- m-HfO2, Hf-site W complexed with Hf-site Sr, charge -1, spin 1/2, about C1 symmetry, nucleus: Sr with 7 O at 2.28 to 2.46 Å, part of the defect, 3.32 Å from the atom with the most spin: PBEsol on HSE06 geometries (remark: the isotropic part lacks core polarization) ⁸⁷Sr Fermi contact constant a -2.09 MHz, axial hyperfine constant b(⁸⁷Sr) (with A∥ = a + 2b) -0.30 MHz
- tetragonal TiSrO3, Ti-site Mn, charge 0, spin 3/2, about C1 symmetry, nucleus: Sr with 12 O at 2.67 to 2.88 Å, 3.34 Å from the atom with the most spin, mean of 6 alike: DD-PBE0 on HSE06 geometries (remark: some of the distortion may be the host's own; its structure isn't quite that of the measured centre; the isotropic part lacks core polarization) ⁸⁷Sr Fermi contact constant a -0.41 MHz, axial hyperfine constant b(⁸⁷Sr) (with A∥ = a + 2b) -0.10 MHz
- HfZrO4 [Pc], Si on Hf's site next to Sr on Hf's site, polar orthorhombic phase, Hf and Zr in alternate (001) planes, charge -1, spin 1/2, about C1 symmetry, nucleus: Sr with 8 O at 2.35 to 2.93 Å, part of the defect, 4.54 Å from the atom with the most spin: PBEsol on HSE06 geometries (remark: this charge is never the stable one; the isotropic part lacks core polarization) ⁸⁷Sr Fermi contact constant a -5.19 MHz, axial hyperfine constant b(⁸⁷Sr) (with A∥ = a + 2b) -1.44 MHz
- monoclinic ZrO2 [P21/c], Zr-site Sr complexed with Zr-site Nb, charge 0, spin 1/2, about C1 symmetry, nucleus: Sr with 7 O at 2.34 to 2.47 Å, part of the defect, 2.38 Å from the atom with the most spin: DD-PBE0 on HSE06 geometries (remark: this charge is never the stable one; the isotropic part lacks core polarization) ⁸⁷Sr Fermi contact constant a -15.9 MHz, axial hyperfine constant b(⁸⁷Sr) (with A∥ = a + 2b) -5.08 MHz